Calculations on SnIn$_{5}$Sb$_{2}$AsTe in P1 with DFT (PBEsol) yield a formation energy of -0.10 eV/atom. With DFT (PBEsol), we obtain for Ga$_\text{Si}$ (site 1 of 3) in Mo$_{2}$Ti$_{3}$Si$_{3}$C$_{8}$ in P3m1 (16.7% Ga) a density of states within about 0.4 eV of the Fermi level of 0.342 states/eV per atom. With DFT (PBEsol), we obtain for Sn$_{4}$Cu in P4/nbm a lowest optical phonon at the zone centre (negative if imaginary) of 43.93 cm⁻¹. With DFT (r2SCAN), we obtain for a (010) surface slab of Mo$_{2}$WNb$_{3}$ (about 8 Å thick ({100} on the underlying tetragonal axes), with Re for the outermost Mo) a density of states within about 0.2 eV of the Fermi level of 0.973 states/eV per atom. Calculations on Ru$_\text{Pd}$ in palladium diselenide in Pbca (1 in 8) with DFT (PBEsol) yield a theoretical gap between filled and empty levels of 0.000 eV. With DFT-LDA, we obtain for the (11-20) surface of Sc4InBiN2 in P-6m2 (8.2 Å film) (remark: doubtful: it includes the strain energy of another functional's geometry) a surface energy of 1.51 J/m2. With r²SCAN+D3(BJ), we obtain for an isolated sheet of Mn$_{2}$PbI$_{6}$ in C2/m (2 layers) a magnetic moment of 1.11 μB/atom. With EAM (force field), we obtain for Cu$_{2}$Pt$_{2}$Co(11-20) in R3m (8.0 Å film) a surface energy of 2.49 J/m2. With r²SCAN+rVV10, we obtain for indium bismuthide in P4/nmm a density of states within about 0.4 eV of the Fermi level of 0.276 states/eV per atom. With SG4, we obtain for Sn$_{4}$AuNi$_{2}$(10-11) in R-3m (10.9 Å film) (remark: doubtful: it includes the strain energy of another functional's geometry) a surface energy of 0.93 J/m2. Calculations on Pd$_\text{Ta}$ in tantalum tetratelluride in C2/c (1 in 6) with hybrid DFT (HSE06) (remark: doubtful: it includes the strain energy of another functional's geometry) yield a substitution energy of 1.46 eV. Calculations on Pt$_{4}$Sr$_{2}$Si$_{3}$(100) in I-4m2 (8.3 Å film) with DFT (r2SCAN) yield a mean distance to the nearest neighbour of 2.553 Å, a distance between the film's outermost nuclei of 6.849 Å and a shortest distance between two atoms of 2.338 Å.